Simulation summary

transition-state theory on rev-vdW-DF2 run on S monomer on the bare TiN(111) surface with Ti termination (remark: the same calculation in r2SCAN+rVV10 missed its lab check on barriers; the program warned about an electronic state; only a scale, as the barrier is under 3 kT) finished: single-path hopping rate in the most favourable direction at 400 °C = 1.3e+11 s⁻¹
PBEsol on HSE06 geometries run on monoclinic ZrO2 (P21/c), F-on-O substitution adjacent to a Hf-on-Zr substitution (F_{O}–Hf_{Zr}), S = 1/2 center of charge 0 and roughly C1 symmetry, on the O site coordinated by 3 Zr at 2.09 Å on average finished: sum of F atomic spin populations = 0.04 electrons, sum of Hf atomic spin populations = 0.00 electrons, sum of O atomic spin populations = 0.28 electrons, sum of Zr atomic spin populations = 0.68 electrons
HISS run on O interstitial in an amorphous Ga-Zn mixed oxide (Ga:Zn = 1:5 by moles of metal) (remark: a learned potential made the glass; not checked against measurements; it may sooner change its charge at most sites; a lower hop is often missed) finished: standard deviation over sites of the lowest single-hop barrier (charge 0, the O-O bond passes to another pair of O) = 0.36 eV
HSE06 (partly with r²SCAN force constants) + T-matrix and Boltzmann transport run on 4H-SiC, Al-on-C substitution (Al_{C}), 4H polytype, C(h) site, +4 charge state, 1 unpaired electron, off-site Al akin to an interstitial adjacent to a vacancy, no phonon–carrier scattering, directional average (remark: the same calculation in r2SCAN missed its lab check on dopants that give free carriers; the defect's scattering is probably a little low; leaves out scattering by the defect's spin or reorientation; rough, as it's largely extrapolated to long waves; rough, as its electronic state depends on the k-points) finished: lattice part of the thermal conductivity at 300 K with 1 × 10²¹ defects per cm³ = 40.3 W m-1 K-1
ωB97M-V//r²SCAN+rVV10 run on pristine anatase TiO2(001), etch step *Ti + *OH + HCl(g) → *Ti-Cl + H2O(g) (HCl turning OH into H2O; once the site has reacted with 1 HCl), 1.28 nm² supercell (remark: not checked against measurements; a higher saddle may lie on the way; a lower path may exist; a spin crossing wasn't calculated; the path doesn't form the gaseous product; the saddle covers only a later part of the step; the surface is metastable, as it has a lower form) finished: intrinsic activation energy (relative to the adsorbed reactant) = 0.02 eV, relative energy of the transition state, with the separated reactants as zero = -0.21 eV
ωB97X-D3(BJ) run on the gas-phase addition WOF4 + H2S → W(OH)(SH)F4 finished: change in entropy from reactants to products at 298 K and 1 bar = -138.3 J/(mol K), ZPE contribution to the enthalpy of reaction = 11.6 kJ mol⁻¹
rev-vdW-DF2 run on clean aluminum (111) surface, ordered monolayer of the thiol C11H22S (R-SH → RS* + ½ H2, R = undec-10-enyl), coverage 4.84 molecules nm⁻², 1 per surface cell finished: N_gauche in the tails = 0 per cell, mean count of surface attachment bonds = 2 per molecule, average S–Al bond length (molecule–surface) = 2.45 Å
RPBE on r²SCAN geometries run on AlMo3 (Pm-3n), vacancy-assisted Ag migration, substituting for Mo, as a complex with a vacant Mo site (remark: not checked against measurements; an upper bound; activation energies built on it missed their lab check) finished: migration barrier Em (∥ [010]) = 3.49 eV, upper bound on the barrier to 3D long-range migration, Em = 3.96 eV, highest saddle-point energy for solute jumps, relative to the most stable solute–vacancy pair = 2.28 eV
optB86b-vdW on r²SCAN geometries run on Ti2CN (I41/amd), vacancy-assisted Pd migration, atomically ordered alloy, impurity substituting for titanium and paired with a vacant titanium site (remark: not checked against measurements) finished: solute–vacancy binding enthalpy at 0 K (positive when the pair is bound) = 0.26 eV
rev-vdW-DF2//r²SCAN+rVV10 run on hydroxylated m-HfO2(-111) with 2.3 terminal and 2.3 bridging OH groups per nm², reaction O-H* + VOCl3 → O-VOCl2* + HCl (first ligand exchange), 1.31 nm² supercell (remark: r2SCAN+rVV10 missed its lab check on barriers; a lower path may exist; the products lie above the transition state; the saddle covers only part of the step; the saddle may be that of another motion) finished: activation energy from the start of the reaction path = 0.08 eV, ΔE‡ measured from the infinitely separated reactants = -0.90 eV
HSE06-D3(BJ)//r²SCAN+rVV10 run on (101) face of α-cristobalite (SiO2) bearing 4.9 single silanols (≡Si–OH) per square nanometre, reaction Sn-O-H* + ZnEt2 → Sn-O-ZnEt* + C2H6 (next cycle's ligand exchange; following O-H* + SnCl4 → O-SnCl3* + HCl and then O-SnCl3* + H2O → O-SnCl2(OH)* + HCl and then O-SnCl2(OH)* + H2O → O-SnCl(OH)2* + HCl and then O-SnCl(OH)2* + H2O → O-Sn(OH)3* + HCl; the grafted Sn is bonded to one O and one OH of the surface), cell area 1.63 nm² (remark: r2SCAN+rVV10 missed its lab check on barriers; the starting surface has a lower form) finished: Ea (from the adsorbed state) = 0.80 eV, energy of the activated complex with the isolated reactants taken as zero = -0.03 eV, activation barrier for the reverse reaction, starting from the adsorbed products = 1.63 eV, overall barrier Eb (biggest climb from any state to a downstream state, up to and including desorption) = 0.80 eV
RPBE ΔSCF on r²SCAN+rVV10 geometries run on W(110), with half a layer of O in threefold hollows (2×1), surface W atom (bonded to 2 O and 10 W, and to S of the adsorbate; 1.2 Å below the adsorbate-free surface's top heavy atom) beside the adsorbed product of the step H2S → SH* + H* (H2S dissociates at a bond to H), coverage 0.88 per nm² (remark: its lab check passed, but had no case like this; the product may have lower forms) finished: W 4f7/2 core-level binding energy relative to EF (calibrated against one experimental peak) = 31.73 eV, W 4f7/2 BE shift from the substrate signal = 0.34 eV
LDA on rescaled PBEsol geometries run on Ru (P63/mmc), kink in the close-packed steps (A and B in turn) on the (0001) surface, vicinal model: unreconstructed (-1 4 -3 25), interkink distance = 9.4 Å, terrace width = 8.3 Å, A and B steps averaged (remark: the same calculation in r2SCAN+rVV10 missed its lab check) finished: mean thermal kink spacing x0 (independent-kink estimate, 25 °C) = 70000 nm
r²SCAN with half a core hole run on In-Ga-O in the amorphous phase (In:Ga at. ratio 2:1), O atom (neighbours Ga at 2.02 Å (which has 5 O), Ga at 2.02 Å (5 O), In at 2.11 Å (5 O), In at 2.36 Å (6 O); 3.03 Å from the defect) at an O vacancy (charge 0; the missing O was bonded to 2 In and 2 Ga; nearest metals In at 1.8 Å, Ga at 1.8 Å, In at 2.1 Å, Ga at 2.3 Å and Ga at 3.7 Å) (remark: such values missed their lab check; a learned potential made the glass) finished: change in oxygen K-edge X-ray absorption onset energy from that of the same atom without the defect = -0.11 eV, O K-edge NEXAFS centroid shift referenced to the same atom without the defect = 0.11 eV
r²SCAN+rVV10 run on one B atom + pristine 1L-MoS2 (1H phase, no substrate), at the landing position (remark: bonds of the sheet break open) finished: computed Γ-point band gap (81-atom sheet supercell) = 0.78 eV
ωB97M-V/SMD//B3LYP-D4 run on Si-O bond cleavage in Si(OH)3-OH by H3PO4 in aqueous solution, associative pathway, 4 additional explicit waters, etchant concentration 1 mol/L (remark: this method missed its lab check) finished: electronic energy ΔE of the third TS (rupture of the Si–O bond) measured from the isolated reactants = -18.3 kJ mol⁻¹, electronic energy of the product complex relative to the isolated reactants = -49.7 kJ mol⁻¹
transition-state theory on r²SCAN+rVV10 run on a single Ag adatom at a close-packed step of Ir(100) (remark: this method missed its lab check on barriers) finished: hopping rate per path for step descent at 25 °C = 1.4 s⁻¹, hopping rate per path for step descent at 100 °C = 410 s⁻¹, hopping rate per path for step descent at 250 °C = 260000 s⁻¹, hopping rate per path for step descent at 400 °C = 9.3e+06 s⁻¹
B2GP-PLYP-D3(BJ)//ωB97X-D3(BJ) run on the gas-phase dissociative electron attachment e⁻ + ScCl2(NHtBu) → ScCl2⁻ + NHtBu (remark: not checked against measurements) finished: thermodynamic threshold energy at 0 K = 2.78 eV
RPBE//r²SCAN+rVV10 run on H-adsorbed ZrN(100) (θ = 1.2 H/nm², initially adsorbate-free surface), reaction H(g) → H(surface), 0.84 nm² supercell (remark: not checked against measurements) finished: mean energy of reaction for building up this coverage from zero = -2.32 eV
collision-limit rate theory on ωB97M-V//ωB97X-D3(BJ) run on ligand-exchange pathway from CoCl2 + Zn(C2H5)2 to Co(C2H5)Cl + Zn(C2H5)Cl in the gas phase (remark: not checked against measurements; no saddle was found, and the real rate may be far lower; the pair may be trapped as a complex) finished: log10 of an upper limit on the rate constant (cm³ molecule⁻¹ s⁻¹) at 100 °C in the high-pressure limit = -9.8, log10 of an upper limit on the rate constant (cm³ molecule⁻¹ s⁻¹) at 200 °C in the high-pressure limit = -9.7, log10 of an upper limit on the rate constant (cm³ molecule⁻¹ s⁻¹) at 300 °C in the high-pressure limit = -9.6, log10 of an upper limit on the rate constant (cm³ molecule⁻¹ s⁻¹) at 400 °C in the high-pressure limit = -9.5
HSE06 on r²SCAN geometries run on Si (Fd-3m), Si vacancy at the Frank partial of vacancy type, Burgers vector 1/3⟨111⟩, line along ⟨110⟩, fault plane (111), core structure: 5/7 ring, with every atom fourfold, one defect per 15.4 Å of line (remark: not checked against measurements) finished: charge transition level ε(0/-1) in the bulk, relative to the VBM = 0.79 eV, charge transition level ε(-1/-2) in the bulk, relative to the VBM = 0.94 eV
PBEsol on r²SCAN geometries run on Al3Nb (I4/mmm), vacancy-assisted Rh migration, substituting for Al, as a complex with a vacant Al site (remark: not checked against measurements) finished: solute–vacancy binding enthalpy at 0 K (positive when the pair is bound) = -0.24 eV
hybrid DFT (HSE06) run on O vacancy with added H and F near the interface of amorphous Al2O3 on amorphous SiO2, 1.2 Å deep in a-Al2O3, measured from interface 1 (remark: one site in one model; includes a wider rearrangement of the stack; this method missed its lab check) finished: Et − Ev (+2/0), a-Al2O3 = 2.59 eV
PBE0-D3(BJ)//ωB97X-D3(BJ) run on gas-phase abstraction WH2Cp2 + Br → WHCp2 + HBr (remark: the same calculation in ωB97M-V missed its lab check on activation energies; the saddle lies below the separated products; strong spin-orbit coupling is left out) finished: 298 K activation enthalpy for the doublet channel measured from the separated-reactant asymptote = -103.2 kJ mol⁻¹